Simulation summary

According to optPBE-vdW, the (100) face of Al3PAs2 (space group C2) (t_film = 17.8 Å) (remark: doubtful: it includes the strain energy of another functional's geometry) has a surface energy of 0.95 J/m². According to r²SCAN+SOC, the (010) surface of Ga3NAsSb (space group Imm2) (7.8 Å film) has a surface energy of 0.36 J/m². According to rev-vdW-DF2, CoNb2Se6 (space group C2/m) has a volume of 21.3 Å³ per atom. According to LDA, neutral V_Ga (site 3 of 5) in Ca2Ga7Ge (space group P-4m2) (30-atom supercell, referenced to the pure elements) (remark: doubtful: it includes the strain energy of another functional's geometry) has a defect formation energy of 0.59 eV. According to HSE06, Mo3Si4Ge2 (space group C2) (remark: doubtful: it includes the strain energy of another functional's geometry) has an energy of mixing from MoSi2 and MoGe2 in the P6222 structure of 25.26 meV/atom. At the HSE06 level, BaSr4Ta4O15 (space group P3m1) shows an energy of formation of -3.16 eV per atom. According to MS-PBEl, the (100) surface of Pt2Sn (space group I4/mmm) (9.8 Å film) (remark: doubtful: it includes the strain energy of another functional's geometry) has a surface energy of 1.39 J/m². According to r²SCAN, the (10-11) face of Ag2Cu2In (space group R-3m) (t_film = 10.0 Å) has a surface energy of 0.53 J/m². At the LDA level, hcp Ru shows a density of states within about 0.4 eV of the Fermi level of 0.813 states/eV per atom. At the r²SCAN level, Fe_Pd in 1T-PdTe2 (1-in-9 replacement) shows a substitution energy of 1.10 eV. According to r²SCAN+D3(BJ)+SOC, the (110) surface of Nb2Ru3Al (space group P4/mmm) (4.4 Å film) has a work function of 4.59 eV. According to PBEsol+SOC, the (101) face of Pd5Ni (space group P4/mmm) (t_film = 5.3 Å) has a density of states within about 0.2 eV of the Fermi level of 1.953 states/eV per atom, a largest spin moment on one atom of 0.954 μB and a largest orbital moment on one atom, in size of 0.093 μB. At the HISS level, the (11-20) face of Hg3ZnSe2Te2 (space group R3m) (t_film = 4.4 Å) shows an ionization potential of 6.01 eV. According to r²SCAN, Mn substituting for Rh in MoIr2Rh (space group Cmcm) (1 in 8) has a substitution energy of 0.40 eV. At the HSE06 level, the (100) face of Cs2AgBiCl6 (space group I4/m) (t_film = 7.5 Å) shows an electron affinity of 3.32 eV. At the PBEsol level, Mn2FeCoC4 (space group C2) shows a net moment of 0.12 μB per atom. At the PBEsol level, Al substituting for Cr (12-fold site) in Cr (space group Pm-3n) (1 in 32) shows a substitution energy of -0.04 eV. According to PBEsol, the (10-10) face of Mn2Ge (space group P-62m) (t_film = 16.7 Å) has a mean distance to the nearest neighbour of 2.429 Å, a distance between the film's outermost nuclei of 14.98 Å and a shortest distance between two atoms of 2.353 Å. According to r²SCAN, W substituting for Nb in Sr3Nb4O12 (space group Im-3) (1 in 8) has a density of states within about 0.4 eV of the Fermi level of 0.201 states/eV per atom. At the PBEsol level, neutral V_Cu in KCuHfS3 (space group Cmcm) (36-atom supercell, referenced to the pure elements) shows a defect formation energy of 1.22 eV. At the LDA level, neutral V_Ga in Co2GaGe (space group Fm-3m) (32-atom host supercell) shows a density of states within about 0.4 eV of the Fermi level of 0.668 states/eV per atom, a spin polarisation near the Fermi level of 11.18 %, a net spin moment of the cell of 6.538 μB and a largest spin moment on one atom of 0.436 μB. According to sX-LDA, La2YIn3Se4S2 (space group P-1) has a calculated band gap of 1.37 eV. According to r²SCAN, Fe_Mn in MnAu3Cu4 (space group Pmma) (1-in-4 replacement) has a density of states within about 0.4 eV of the Fermi level of 0.351 states/eV per atom, a spin polarisation near the Fermi level of -19.91 %, a net spin moment of the cell of 16.3 μB and a largest spin moment on one atom of 4.216 μB. At the HSE06 level, a (001) film of Mg2ZnO3 (~13 Å thick ({100} of the parent cubic lattice), outermost Zn replaced by Hg) shows a calculated smallest direct gap of 0.947 eV. According to PET-OMAD-S (machine-learned potential), In4Al2P3As3 (space group R3) has a shear modulus (Hill average) of 29.30 GPa, a Young's modulus (Hill average) of 76.22 GPa, an elastic constant C11 of 104.6 GPa, an elastic constant C12 of 48.10 GPa, an elastic constant C13 of 35.84 GPa and an elastic constant C33 of 124.7 GPa. According to HLE17, Sb_Si (next to 3 Ru, 4 Sc and 2 Ti) in Sc2TiRu3Si3 (space group Cm) (1-in-9 replacement) has a density of states within about 0.4 eV of the Fermi level of 0.489 states/eV per atom. According to rVV10, a sheet of CdAt2 (space group R-3m) (thickness of 2 layers) has a calculated smallest direct gap of 1.410 eV. According to r²SCAN+D3(BJ)-ATM, neutral B_i in HfZr3NbN5 (space group R3m) (30-atom supercell, referenced to the pure elements) has a defect formation energy of 3.74 eV. According to r²SCAN, Y_La in LaSc5Al4 (space group P4/mmm) (1-in-4 replacement) has a density of states within about 0.4 eV of the Fermi level of 0.636 states/eV per atom. At the HSEsol level, the (10-10) face of Ca2LaGa6 (space group P6/mmm) (t_film = 6.4 Å) shows a calculated band gap of 0.00 eV. At the r²SCAN+SOC level, Pb substituting for Si (8-fold site) in Nb5Si4 (space group P63/mcm) (1 in 16) shows a substitution energy of 4.08 eV. According to r²SCAN, Ge substituting for Ga (site 4 of 4) in Ga7Al3 (space group P-1) (1 in 28) (remark: doubtful: the cells may differ in a second way, such as a distortion that only some of them made, so their differences needn't come from the stated change) has a density of states within about 0.4 eV of the Fermi level of 0.349 states/eV per atom.